{"compound": "B2 C1 Ni2 Y1", "space_group": "I4/mmm, #139", "method": "LDA", "density of states within about 0.2 eV of the Fermi energy [states/eV per atom]": 0.475}
{"compound": "Re1 S4 V1", "space_group": "P-6m2, #187", "method": "rev-vdW-DF2", "density of states within about 0.2 eV of the Fermi energy [states/eV per atom]": 0.957}
{"compound": "Pd3Fe", "space_group": "C2/m", "system": "on the lattice of Ni3Fe", "method": "PBE", "density of states within about 0.2 eV of the Fermi energy [states/eV per atom]": 0.849, "Fermi-surface average of v_F [10⁵ m/s]": 3.745, "spin polarization around the Fermi energy [%]": -32.45, "largest atomic spin magnetic moment [Bohr magnetons]": 2.859, "measured": "unstrained Pd3Fe (ordered, Pm-3m): ordered moment 3.1 μB (for Fe)"}
{"compound": "Au1 Cu1 Mg2 Si2", "space_group": "F222, #22", "method": "PBEsol", "density of states within about 0.2 eV of the Fermi energy [states/eV per atom]": 0.375}